Calculated properties

With r²SCAN+rVV10, we obtain for a perovskite (SrTiO3)_4 cell with Sc occupying 1 and Nb occupying 1 of the Ti positions (lowest arrangement found, stress-free, space group P1) (remark: not checked against measurements) an average Nb–ligand bond length of 1.977 Å, a length of the shortest bond to any niobium atom of 1.957 Å, an effective coordination number (ECoN) of Nb of 6, a maximum displacement of niobium atoms from their ideal sites of 0.02 Å and a maximum displacement of oxygen atoms from their ideal sites of 0.45 Å.